Calculated properties

Formula & Symmetry & System & Method & Remark & Result \\
\hline
K2InBiCl6 & R3 & - & r2SCAN & - & average volume per atom 34 Å^3/atom \\
Sc$_4$IrPd$_3$ & P4/mmm & - & r2SCAN & - & electron-phonon resistivity at 300 K 12 uOhm cm \\
Ca$_2$VN$_3$ & C2/c & - & PBEsol & - & E$_f$ -1.1 eV atom⁻¹ \\
Mg2HfTiO6 & R3 & - & AM05 & doubtful: it includes the strain energy of another functional's geometry & E$_f$ -3.0 eV atom⁻¹ \\
K3RbAg2Bi2 & Pm & - & PET-OMat-S+D3(BJ) (machine-learned potential) & - & average volume per atom 36 Å^3/atom \\
tetragonal Be1 Hg1 S4 Zn2 & I$\bar{4}$2m, No. 121 & - & r2SCAN & - & lowest Γ-point phonon frequency excluding acoustic modes (imaginary reported as negative) 61.12 1/cm; mean high-frequency relative permittivity 6.047; static refractive index n(0) averaged over directions 2.459; extraordinary minus ordinary refractive index -0.100 \\
In$_2$STe$_2$ & Imm2 & - & HSE06 & - & average volume per atom 34 Å^3/atom \\
scheelite ZrGeO$_4$ & - & (001) in-plane biaxial strain of -0.75% & DSH & - & calculated electronic band gap 7.1 eV \\